With HSE06 hybrid DFT, we obtain for a S substitutional on N in Mn3SnN (#221) (site fraction 1/7) a net spin moment of the cell of 67.02 μB and a largest spin moment on one atom of 3.093 μB. Calculations on a neutral In-on-Nb antisite in InNbO4 (Pnc2) (24-atom cell) with r2SCAN meta-GGA yield a net spin moment of the cell of 2 μB and a largest spin moment on one atom of 0.673 μB. With GGA-PBEsol, we obtain for a neutral Zn vacancy in Zn2Si3O8 (C2/m) (26-atom cell) (remark: doubtful: the moment doesn't fit the electron count, so bands are partly filled on this k-mesh) a net spin moment of the cell of 1.131 μB and a largest spin moment on one atom of 0.342 μB. With r2SCAN meta-GGA, we obtain for a neutral Li monovacancy in LiGaO2 (#122) (32-site supercell) a net spin moment of the cell of 1 μB and a largest spin moment on one atom of 0.227 μB. With r2SCAN meta-GGA, we obtain for Mo substituting for V in Ta2VO6 (P42/mnm) (1 in 4) (remark: not the ground state) a net spin moment of the cell of 11 μB and a largest spin moment on one atom of 2.220 μB. Calculations on a Ru substitutional on Mn in Mn3Pt (#221) (doped with 8.33% ruthenium) with GGA-PBEsol (remark: doubtful: the cells may be in different spin or electronic states, so their differences needn't come from the stated change) yield a net spin moment of the cell of 5.191 μB. Calculations on a Br substitutional on P in wurtzite BP (doped with 4.17% bromine) with r²SCAN+D3(BJ) (remark: doubtful) yield a net spin moment of the cell of 0.148 μB and a largest spin moment on one atom of 0.019 μB. With GGA-PBEsol, we obtain for a Na substitutional on Mg (site 1 of 2) in CsMgH3 (#166) (doped with 8.33% sodium) (remark: doubtful) a net spin moment of the cell of 0.357 μB and a largest spin moment on one atom of 0.017 μB. With DFT-LDA, we obtain for Sb substituting for Si in high-pressure clinoenstatite (MgSiO3) (C2/c) (1 in 12) a net spin moment of the cell of 1 μB and a largest spin moment on one atom of 0.216 μB. Calculations on a Sb substitutional on Zn (next to 3 S and 1 Te) in Zn4SSeTe2 (#160) (site fraction 1/16) with optPBE-vdW yield a net spin moment of the cell of 0.928 μB and a largest spin moment on one atom of 0.243 μB. Calculations on a Re substitutional on Ag in chalcopyrite AgInTe2 (site fraction 1/10) with optB88-vdW (remark: doubtful) yield a net spin moment of the cell of 0.248 μB and a largest spin moment on one atom of 0.122 μB. Calculations on Re substituting for Ag in AgAlTe2 (I-42d) (1 in 8) with r²SCAN+rVV10 yield a net spin moment of the cell of 2 μB and a largest spin moment on one atom of 1.238 μB. Calculations on a Te substitutional on Br in Ba2HgO2Br2 (#12) (site fraction 1/8) with r²SCAN+rVV10 yield a net spin moment of the cell of 1 μB and a largest spin moment on one atom of 0.590 μB. Calculations on Gd substituting for Y in Sr3YRhO6 (R-3c) (1 in 4) with optB86b-vdW+U yield a net spin moment of the cell of 7 μB and a largest spin moment on one atom of 6.844 μB. Calculations on a Mn substitutional on W in 2H-WTe2 (#194) (site fraction 1/8) with optB88-vdW yield a net spin moment of the cell of 1 μB and a largest spin moment on one atom of 2.522 μB. With r2SCAN meta-GGA, we obtain for an Ag substitutional on Cu in H2CuSe2O6 (#14) (site fraction 1/4) (remark: not the ground state; doubtful: the cells may be in different spin or electronic states, so their differences needn't come from the stated change) a net spin moment of the cell of 2 μB.